[evGW@r²SCAN] W2MoS3Se3 [Cm]: calculated E_gap = 1.50 eV
[r²SCAN+SOC] CaMgIn [P4/nmm], at 1 GPa: calculated E_gap = 0.00 eV